Simulation summary

formula; space group; case; theory; remark; result
B2 Co1 Pd1; Pmc2₁; in the CoNiB₂ lattice; HSE; -; theoretical bandgap energy 0.00 eV
Cd1 Pb6 Se7; I4/mmm; -; PET-OMat-S (machine-learned potential); without LO-TO splitting; top zone-centre optical mode 165 1/cm